Calculated properties

crystal  space group  functional  net spin moment [Bohr magnetons per atom]
tetragonal FeRh₅Pd₂  I4/mmm, no. 139  DFT-r2SCAN  0.68
triclinic SrMo₃(BO₃)₄  P1, no. 1  r2SCAN+U  0.00
YbB2O4Cl  P-1  DFT-r2SCAN  0.12
monoclinic Fe₃ZnB₂  C2/m, no. 12  DFT-r2SCAN  0.00
rhombohedral Na₃Mn₃USe₈  R-3m, no. 166  DFT-r2SCAN  0.93
orthorhombic MnRhZn₄  Immm, no. 71  DFT-r2SCAN  0.00
triclinic PdCl₅  P-1, no. 2  r2SCAN+rVV10  0.00
tetragonal Fe₄CuZn₄  I4/mmm, no. 139  DFT-r2SCAN  1.15
Y3Mg  P4/mmm  DFT-r2SCAN  0.17
tetragonal Cu₁₀Mn₂Sb₄S₁₃  I-42m, no. 121  DFT-r2SCAN  0.00
cubic Ca₃Ni₄Sn₄  I-43m, no. 217  DFT-r2SCAN  0.13
monoclinic Tl₃Pu₂Br₈  C2/m, no. 12  r2SCAN+rVV10  0.85